DFT results

Q: What does r2SCAN give for Pd2LaGeSi in I4mm?
A: The ε″ (interband, 0.5 eV) is 46, the ε″ (interband, 0.75 eV) is 35, the ε″ (interband, 1 eV) is 23, the ε″ (interband, 1.25 eV) is 15, the ε″ (interband, 1.5 eV) is 12 and the ε″ (interband, 2 eV) is 7.3.

Task: estimate the r2SCAN result for PdCu2Se3 in C2/m.
Answer: ε″ (interband, 0.5 eV) 52, ε″ (interband, 0.75 eV) 42, ε″ (interband, 1 eV) 28, ε″ (interband, 1.25 eV) 19, ε″ (interband, 1.5 eV) 17 and ε″ (interband, 2 eV) 9.4

Q: What does r2SCAN give for RuSrPF in P4/nmm?
A: The ε″ (interband, 3 eV) is 7.9 and the ε″ (interband, 5 eV) is 3.6.

Q: What does r2SCAN give for GaCrSc2C in P4/mmm?
A: The ε″ (interband, 3 eV) is 16 and the ε″ (interband, 5 eV) is 8.2.